At the PBEsol level, monoclinic Ge2TeSe (Pm) (remark: doubtful: it includes the strain energy of another functional's geometry) shows an energy of mixing from GeTe and GeSe in the R3m structure of 21.10 meV/atom.